Calculated properties

- GdIn₃O₆ [P2/c, #13]: r2SCAN meta-GGA D_calc 7.21 g/cm^3, energy relative to the most stable decomposition products 34 meV/atom, crystal binding energy relative to isolated atoms 5.11 eV per atom